| Crystal | Space group | System | Method | Remark | Result |
|---|---|---|---|---|---|
| KTlCdSnTe4 | I222 | (010) surface, 4.2 Å film | HSE | - | calculated lowest direct bandgap 1.808 eV |
| Na2KAsI6 | R3 | neutral K-on-Na antisite (K_Na) (site 2 of 2), 40-atom supercell, referenced to the pure elements | PET-OMat-S (machine-learned potential) | - | defect formation energy -0.4 eV |
| Ir2Co4Pt | C2 | - | r²SCAN | - | total magnetic moment per atom 1.5 μB/atom |
| SnTiS4 (001) | P21/c | film 9.1 angstroms in thickness | HISS | doubtful: it includes the strain energy of another functional's geometry | surface energy σ -0.4 J m⁻² |
| Au2ScMg | - | (110) slab, approximately 9 Å thick, with Zn on the outermost Au sites | GGA-PBEsol | - | mean density of states in a window of roughly ±0.2 eV centred on EF 0.694 states/eV per atom |
| Al2SiTe | I-42d | - | SevenNet-0 (machine-learned potential) | - | bulk modulus B0 48 GPa |
| CuLaO3 (010) | Pbcm | film 12.6 angstroms in thickness | HISS | - | ionisation energy 6.2 eV |
| Mn2CdBr6 | - | Se dopant on a Br site (Se_Br) in a sheet, site fraction 1/24 | HSE | - | calculated largest eigenvalue gap in the neighborhood of the Fermi level 2.727 eV; calculated highest occupied to lowest unoccupied eigenvalue gap 0.795 eV; M_tot per cell 39 μB; largest local magnetic moment (spin contribution) 4.570 μB |
| TaSc4N5 | Immm | - | LDA | doubtful: it includes the strain energy of another functional's geometry | heat of formation -2.5 eV per atom |
| Sn4Ti6Hf | R-3m | - | HSE | - | mean density of states in a window of roughly ±0.4 eV centred on EF 0.706 states/eV per atom |
| Ga6N5Sb | Pm | neutral N-site vacancy (V_N) (site 5 of 5), 24-atom host supercell | r²SCAN | - | avg. 1NN radial relaxation around the defect (+ outward, − inward) -0.071 angstrom; largest displacement magnitude among host-lattice atoms 0.291 angstrom |
| Al4Pt3Rh | R3 | Zn dopant on a Pt site (Zn_Pt), site fraction 1/12 | HSE | - | substitutional energy 1.3 eV |
| PdRb2F3Cl (110) | Amm2 | film 7.1 angstroms in thickness | r2SCAN+SOC | - | ionisation energy 5.0 eV |
| Cs2TlTiBr6 | I4/mmm | Cl substituting for Br, 1 in 18 | PBE0 | - | M_tot per cell 3 μB; largest local magnetic moment (spin contribution) 0.912 μB |
| Y3Ca3As2PS3 | Cm | - | HISS | doubtful | electron effective mass 0.31 m₀ |
| NiBF5 | C2/c | - | PBEsol+DMFT | not the ground state | largest paramagnetic-state d-shell local moment at long times 1.932 μB; max. instantaneous d moment 1.949 μB |
| LaAu2GaSi | P4/nmm | (100) surface, 4.3 Å film | r2SCAN+D3(BJ) | - | mean density of states in a window of roughly ±0.2 eV centred on EF 0.721 states/eV per atom |
| CaYS2 | P4/mmm | (110) surface, 5.5 Å film | HSE | - | calculated energy gap 0.0 eV |
| La4SbTe3 | C2/m | - | r²SCAN | - | mean density of states in a window of roughly ±0.4 eV centred on EF 0.599 states/eV per atom |
| LaZrPd2Sb2 | P-3m1 | (11-20) surface, 9.1 Å film | r²SCAN | - | electron work function 3.6 eV |
| AuNaI3 (010) | C2/m | film 8.1 angstroms in thickness | TPSS | - | ionisation energy 6.3 eV |
| tripotassium nitride | P63/mcm | P dopant on a N site (P_N), 25% P substitution | MS-PBEl | - | mean density of states in a window of roughly ±0.4 eV centred on EF 0.759 states/eV per atom |
| Pd2RuSc3 | P4/mmm | neutral Sc-on-Ru antisite (Sc_Ru), 24-atom supercell, referenced to the pure elements | PET-MAD-S 1.6 (machine-learned potential) | - | defect formation energy 2.7 eV |
| RbKAsOF5 | Imm2 | - | GGA-PBEsol | - | heat of formation -2.4 eV per atom |